Task: estimate the r2SCAN+rVV10 result for Ba3 Cs1 Ir1 O13 Rb1 Ta3 [#38].
Answer: atomic volume 14.6 Å3/atom

Task: estimate the r2SCAN result for O14 P5 Sc1 [#62].
Answer: atomic volume 11.9 Å3/atom